DFT results

PtPd14Cu (space group Amm2), neutral oxygen at an interstitial site (O_i), 48-atom supercell, referenced to the pure elements by hybrid DFT (HSE06) (remark: doubtful: it includes the strain energy of another functional's geometry) → ΔEf 1.09 eV
Sr2Pd4Ga3Al (space group P-4m2), neutral strontium vacancy (V_Sr), 40-atom supercell, referenced to the pure elements by hybrid DFT (HSE06) (remark: doubtful: it includes the strain energy of another functional's geometry) → ΔEf 3.03 eV
MoPtNi4 (space group F-43m), neutral Pt vacancy, 24-atom cell, from the pure elements by DFT (r2SCAN) → ΔEf 2.98 eV
Na2BiSbTe4 (space group P2/m), neutral Te vacancy (next to 2 Bi, 3 Na and 1 Sb), 32-atom cell, from the pure elements by DFT (PBEsol) → ΔEf 1.77 eV
FeNiB (space group Pmma), neutral iron vacancy (V_Fe) (11-fold site), 36-atom supercell, referenced to the pure elements by DFT (PBEsol) → ΔEf 1.46 eV
Ca2Zn3InGa4 (space group P-4m2), neutral calcium vacancy (V_Ca), 30-atom supercell, referenced to the pure elements by hybrid DFT (HSE06) (remark: doubtful: it includes the strain energy of another functional's geometry) → ΔEf 2.91 eV
CaSnN2 (space group I-42d), neutral nitrogen vacancy (V_N), 32-atom supercell, referenced to the pure elements by DFT (r2SCAN) → ΔEf 1.96 eV
Cd3Zn5S4Se4 (space group P3m1), neutral Zn interstitial, 48-atom cell, from the pure elements by DFT (r2SCAN) → ΔEf 2.00 eV
Ti2Ru3Ir3Al4 (space group Imm2), neutral ruthenium vacancy (V_Ru) (site 2 of 3), 24-atom supercell, referenced to the pure elements by SCAN (remark: doubtful: it includes the strain energy of another functional's geometry) → ΔEf 2.51 eV
TaW2Mo (space group Fm-3m), neutral W vacancy, 32-atom cell, from the pure elements by hybrid DFT (HSE06) (remark: doubtful: it includes the strain energy of another functional's geometry) → ΔEf 4.04 eV
MgSc2InN (space group P4/mmm), neutral indium vacancy (V_In), 30-atom supercell, referenced to the pure elements by PET-OMat-S (machine-learned potential) → ΔEf 2.64 eV
Pd14AuBi (space group P4/mmm), neutral palladium vacancy (V_Pd) (site 5 of 5), 32-atom supercell, referenced to the pure elements by PET-OMat-S (machine-learned potential) → ΔEf 0.98 eV